Q: What does GGA-PBEsol give for Cs₂Li₂OIBr (space group I4mm) (remark: doubtful)?
A: The hole effective mass (harmonic mean over directions) is 1.417 m0.

Q: What does HSEsol give for KLa₂RuO₆ (space group C2/m) (remark: not the ground state)?
A: The hole effective mass (harmonic mean over directions) is 2.692 m0 and the maximum spin magnetic moment on a single atom is 1.835 μ_B.

Q: What does GGA-PBEsol give for CaBeSi₂N₄ (space group I4̄)?
A: The hole effective mass (harmonic mean over directions) is 3.881 m0, the VRH shear modulus G is 65.84 GPa, the polycrystalline Young's modulus (Hill) is 173.5 GPa, the elastic constant C11 is 320.0 GPa and the elastic constant C12 is 100.6 GPa.

Q: What does r²SCAN give for InAlB₂As₄ (space group Pmm2) (remark: doubtful)?
A: The hole effective mass (harmonic mean over directions) is 0.182 m0.